Computed values

Formula, Space group, System, Method, Remark, Result
F_O in amorphous In-Ga oxide (In:Ga = 3:1), -, "O site, originally CN = 4 with r(O–Ga) = 1.84, 1.98 Å and r(O–In) = 2.24, 2.43 Å, EC − EF = 0, w.r.t. ½F2 and ½O2", DD-PBE0, a learned potential made the glass; not checked against measurements; one site in one model, formation energy in charge state +1 -0.67 eV; formation energy in charge state -1 1.47 eV
amorphous indium gallium zinc oxide with an atomic ratio of In:Ga:Zn = 2:2:1, -, "O atom (bonded to 2 In and 1 Ga; 2.97 Å from the defect) at interstitial H (charge -1; as H on metal; nearest metals In at 1.7 Å, Ga at 2.5 Å, Ga at 2.6 Å, Ga at 3.3 Å and Ga at 3.3 Å)", LAK on r2SCAN geometries, such values missed their lab check; a learned potential made the glass; the structure isn't a minimum in HSE06; usually not the lowest form at this charge, C_Q (e²qQ/h) of ¹⁷O 4.51 MHz
H-terminated Si(110) (one H per top-layer Si atom), -, "reaction Si-H* + PH3 → Si-PH2* + H2, 1.25 nm² surface unit cell", rev-vdW-DF2//r2SCAN+rVV10, r2SCAN+rVV10 missed its lab check on barriers, Ea from the adsorbed state 2.11 eV; energy of the transition state with respect to the separated reactants 1.95 eV
"freestanding (100)-oriented HfO2 thin film 8 cation layers thick, cut from the ferroelectric orthorhombic Pca2_1 phase", -, "polar c axis, bare surfaces", r2SCAN+rVV10, not checked against measurements, "effective coordination number (ECoN) of cation layer 1, counted from the surface (average of the two surfaces) 4.9; effective coordination number (ECoN) of cation layer 2, counted from the surface (average of the two surfaces) 6.3; effective coordination number (ECoN) of cation layer 3, counted from the surface (average of the two surfaces) 6.6; effective coordination number (ECoN) of cation layer 4, counted from the surface (average of the two surfaces) 6.7"
O-deficient orthorhombic Pca2_1 HfO2 with uncompensated vacancies on 1.56% of the O sites, -, "(001) thin film biaxially strained by -2%, Hf32O63 simulation cell, single-domain state, x_1 along the long axis, x_3 along P measured from fluorite", DFT (LDA), not checked against measurements, second-order elastic constant C44 99 GPa; second-order elastic constant C55 112 GPa; second-order elastic constant C66 161 GPa
the gas-phase ion-pair formation e⁻ + MoF3Cl3 → MoF3Cl2⁺ + Cl⁻ + e⁻, -, -, CCSD(T)//ωB97X-D3(BJ), not checked against measurements; some of this molecule's thresholds have a large triples correction, "Eth (thermochemical, 0 K) 7.63 eV"
Ge_Sn defect in a free-standing 1T-SnS2 monolayer, -, -, dielectric-dependent range-separated hybrid r2SCAN, one charge is never the lowest in HSE06 (negative U); such values missed their lab check, "(2+/+) CTL above the VBM 1.23 eV; (2+/+) CTL below the CBM 2.35 eV; Fermi-level position of the +2/+1 charge-state transition, with the vacuum level as zero -6.79 eV"
amorphous HfF4, -, "reaction Hf(NMe2)* + F* + Ga(NMe2)3(g) → Hf(NMe2)2* + GaF(NMe2)2(g) at a top Hf atom (originally bonded to 6 F), 1.39 nm² cell", HSE06-D3(BJ)//r2SCAN+rVV10, not checked against measurements; one site of one small amorphous model, ΔE of ligand uptake 0.42 eV
dissociation of adsorbed SiCHCH2 into adsorbed CH2CH and Si on Cu(111), -, -, optB88-vdW//rev-vdW-DF2, the same calculation in rev-vdW-DF2 missed its lab check; the saddle has no imaginary mode on a rigid slab, energy barrier for the surface reaction from the adsorbed initial state 0.97 eV
gas-phase reaction ZrEt4 + H2S → ZrEt3(SH) + C2H6, -, -, ωB97M-V//PBE0-D3(BJ), not checked against measurements, ΔH(298 K) of reaction -156.2 kJ/mol; Gibbs energy change on reaction at 298 K and 1 bar -153 kJ/mol; Gibbs energy change on reaction at 500 K and 1 bar -152 kJ/mol; Gibbs energy change on reaction at 700 K and 1 bar -152 kJ/mol
a-InGaZnO4 (cooling rate 3 K/ps), -, "O atom (bonded to 3 In and 1 Zn; 3.33 Å from the defect) at an O vacancy (charge +2; the missing O was bonded to 2 In and 1 Zn; nearest metals In at 2.2 Å, Zn at 2.5 Å, Ga at 2.9 Å, In at 3.4 Å and Zn at 3.5 Å)", HSE06 on r2SCAN geometries, such values missed their lab check; a learned potential made the glass, C_Q (e²qQ/h) of ¹⁷O -3.03 MHz
fcc Rh(111)/Ta-terminated NaCl-type TaN(111) (7 atomic layers)/fcc Rh(111) stack, -, "written from the bottom layer up, lattice-matched with 4:3:4 surface cells, strains up to 0.1%, close-packed rows misoriented by 30° at the lower interface and 30° at the upper, upper lead in the same crystal orientation as the lower", DFT-r2SCAN, this method missed its lab check; an idealized interface; it has moments that may be an artifact, work of adhesion between the TaN and the upper Rh 5.95 J/m^2
"SiC (polytype 4H, P63mc) with 7.6×10²⁰ cm⁻³ of As impurities at 1.56% occupancy of the C sublattice", -, "r2SCAN cell dimensions of the dopant-free crystal, periodic neutral dopants, h site 4-fold coordinated by Si, local point group 3m, spin-orbit effects excluded", LAK on r2SCAN geometries, "not checked against measurements; another form is close in energy, and other methods may prefer it; the Fermi level is uncertain", EF − EC 0.297 eV
bulk InF3 crystal, R-3c, etch reaction InF3(s) + HNMe2(g) → InF2(NMe2)(g) + HF(g), r2SCAN+rVV10, -, ΔE_rxn per atom removed (overall reaction) 4.05 eV
gaseous ZnCl2(OH2), -, name: aquadichlorozinc, binary-encounter-Bethe (BEB) theory on Hartree-Fock orbitals with an ωB97M-V threshold, not checked against measurements, total electron ionization cross section at 12 eV 0.218 Å²; total electron ionization cross section at 15 eV 1.75 Å²; total electron ionization cross section at 20 eV 4.24 Å²; total electron ionization cross section at 30 eV 7.61 Å²; total electron ionization cross section at 50 eV 10.5 Å²; total electron ionization cross section at 70 eV 11.2 Å²
amorphous In-Ga-Zn oxide (In:Ga:Zn = 1:2:1), -, "Zn atom (bonded to 4 O at 1.93 to 2.10 Å), defect-free, quenched sample 3", LAK on r2SCAN geometries, such values missed their lab check; a learned potential made the glass, QCC C_Q for Zn-67 21.5 MHz
quartz (SiO2), P3_221, "Pb_Si defect, charge +1, spin 1/2, about C1 symmetry, nucleus: O with 2 Si at 1.59 to 1.64 Å, 2.54 Å from the atom with the most spin", r2SCAN on HSE06 geometries, "HSE06, which gave the structure, may spread the hole too far; in a test radical the isotropic part was over 25% off the all-electron value", isotropic ¹⁷O HFCC -12.0 MHz; ¹⁷O anisotropic hfi parameter (A∥ − a)/2 -15.3 MHz
HfZrO4, Pc, "interstitial H next to interstitial H, polar orthorhombic phase, Hf and Zr in alternate (001) planes, charge -2, atom: Zr with 2 H at 1.91 to 1.96 Å and 7 O at 2.09 to 2.75 Å, 1.9 Å from the defect", DFT-r2SCAN, -, ground-state Bader charge of Zr 2.51 e; Zr Bader charge variation ΔQ with respect to the perfect lattice -0.16 e
the reaction cyclo[CH(O)CHCHCHCHCH]* + O* → cyclo[CCHCH(O)CHCHCH]* + OH* on Ru(10-15), -, -, optB88-vdW//rev-vdW-DF2, not checked against measurements, "reaction energy relative to isolated adsorbed species, without coadsorbate interactions 0.46 eV"
H2Se adsorbate on non-crystalline Al2O3 with an areal density of 7.2 OH groups per nm², -, "intact molecule, surface coverage 0.90 nm^-2", ωB97M-V//r2SCAN+rVV10, "not checked against measurements; one small patch, and a learned potential made the glass; the surface is metastable, as it has a lower form", E_ads (negative for stable adsorption) -0.48 eV
a-Si3N4 with 4.3 NH2/nm² and 4.3 NH/nm², -, "reaction BuCCH → C6H9* + H* (by C-H scission, opening one of the surface's Si-N bonds; BuCCH = 1-hexyne), 1.16 nm² periodic slab, gas held at 10 Pa", transition-state theory on ωB97M-V//r2SCAN+rVV10, r2SCAN+rVV10 missed its lab check on sticking probabilities; its edge-sharing tetrahedra may be unusually reactive; one patch of a glass that a learned potential made; the slab has a lower form, "activation energy of the reaction from the adsorbed state, from the local Arrhenius slope at 250 °C 1.64 eV; common logarithm of the forward reaction rate coefficient (per second, from the adsorbed state) at 250 °C -3.7; log10 of the backward rate constant (s⁻¹) at 250 °C 0.4; base-10 logarithm of the per-site forward rate in s⁻¹ at 250 °C, assuming no reverse reaction -9.5"
elementary step SiBrCl* + * → SiCl* + Br* on tetragonal WSi2(112) with Si termination, -, -, rev-vdW-DF2, -, "Si-Br bond length in the transition state (breaking bond) 2.44 Å; imaginary frequency of the transition state (magnitude, rigid slab) 32 cm⁻¹; net Bader charge of the adsorbate at the transition state -0.32 e; zero-point vibrational energy correction to the forward reaction barrier -0.01 eV"
4H-SiC, P6_3mc, "diffusion of interstitial Li, path: the lowest for long-range travel within one plane, charge +1", DFT-HSE06, a rival form or path lies close; not checked against measurements, "volume of migration, defined as +∂Em/∂p 1.5 Å³; strain derivative of the migration barrier for biaxial strain in the (001) plane (tensile positive) -16 meV/%; minimum strain derivative of the migration barrier over orientations, uniaxial stress along [100] (tensile strain positive) -45 meV/%; upper limit over orientations of the slope of hopping barrier versus tensile strain, uniaxial loading along [100] 13 meV/%"
gas-phase reaction WF4 + NH3 → WF3(NH2) + HF, -, -, PBE0-D3(BJ), -, imaginary frequency of the transition state (absolute value) 158 cm⁻¹; breaking N-H bond length in the transition state 1.650 Å; breaking W-F bond length in the transition state 2.672 Å; F···H separation in the TS structure for the nascent bond 0.969 Å; W···N separation in the TS structure for the nascent bond 2.008 Å
free pair of neutral beryllium and yttrium atoms, -, "lowest electronic state found, head-on collision, vs. center-of-mass energy", scalar-relativistic LDA, not checked against measurements, closest-approach distance at 1 eV 1.850 Å; closest-approach distance at 3 eV 1.629 Å; closest-approach distance at 10 eV 1.304 Å; closest-approach distance at 30 eV 1.047 Å; closest-approach distance at 100 eV 0.775 Å; closest-approach distance at 300 eV 0.541 Å
wurtzite GaN containing 41.7 at.% scandium relative to total cations, -, "(0001) thin film, in-plane biaxial strain +3%, one Ga28Sc20N48 quasirandom supercell, homogeneous ferroelectric switching along the path through the planar h-BN-like configuration", r2SCAN+rVV10, -, "ferroelectric polarization Ps along c, half of the total reversal 2P_s 90.0 μC/cm²; average relative displacement of anions and cations on polarization reversal 0.883 Å; effective charge of an anion over its travel -3.22 e"
"Si0.5Ge0.5(100)-(2×1), with one H on each dimer atom", -, "etch step (*Ge)(*GeH)(*Si)SiH + H2O(g) → (*Ge)(*GeH)SiH(OH) + *SiH (H2O breaking the Si-Si back bond), at the Si that starts bonded to H at 1.49, Si at 2.36, Ge at 2.40 and Ge at 2.45 Å, whose 2.36 Å bond breaks, 1.22 nm² cell", r2SCAN+rVV10, one random arrangement of the alloy, Si-O distance at the transition state (a bond that the reaction forms) 1.84 Å; Si-H distance at the transition state (a bond that the reaction forms) 2.02 Å; oxygen–hydrogen separation in the transition state for the bond that breaks 1.07 Å; TS bond distance of the Si–Si bond cleaved in the reaction 3.07 Å; lower bound on the imaginary frequency of the transition state 279 cm⁻¹
dissociation of MoBr(CO) into Mo(CO) and Br in the gas phase, -, -, CCSD(T)//ωB97X-D3(BJ), not checked against measurements, bond dissociation energy at 0 K 4.23 eV
reaction TaCl4(O2CH)(g) → TaCl4(g) + O2CH(g), -, -, B2GP-PLYP-D3(BJ)//ωB97X-D3(BJ), not checked against measurements, bond dissociation energy at 0 K 4.52 eV
OSG (SiCOH) with two methyl groups per three Si atoms (modeled as Si27C18O45H54), -, "reaction Si-O + HCl → Si-Cl + H-O of one molecule with one Si-O bond, for one representative 1.62 Å Si–O bond, attacked Si coordinated by 4 O, leaving O by 2 Si, Si–O–Si angle 139°", r2SCAN+rVV10, "barely checked against measurements; the glass is a bond-switching model; probably about 0.2 eV too low, to judge by coupled cluster on molecules", barrier height ΔE‡ relative to the infinitely separated molecule and glass 1.24 eV; activation energy relative to the molecule's lowest-energy state next to the bond 1.64 eV
Mo, Im-3m, "free-standing 1.1 nm thick (100) film, 7 atomic layers, with 10.1 Cl atoms/nm² adsorbed in an ordered layer on the top face", DFT-r2SCAN, "not checked against measurements; the adsorbed atoms are so close that they probably repel and overlap; for the clean film: magnetic here, unlike the bulk, perhaps spuriously", "adsorption energy per Cl atom relative to ½ Cl2 (negative = bound, no ZPE) -2.94 eV"
single V atom on free-standing ML 1H-TaS2 with one empty S column, -, -, rev-vdW-DF2, not checked against measurements; assumes that the spin changes freely, energy barrier for passing through the monolayer from the landing site 2.01 eV